First-principles data

We ran PET-OMat-S (machine-learned potential) on a neutral Ce vacancy in CeNiAs [P-6m2] (24-atom cell, from the pure elements) and found that its defect formation energy is 3.37 eV.
When a neutral F(i) center in BiSrBaF2 [No. 107] (25 atoms per supercell, pure elements as reference) is calculated with DFT (PBEsol) (remark: doubtful: a reported test of magnetic order or of stability may not show what is said of it), the defect formation energy is -3.99 eV.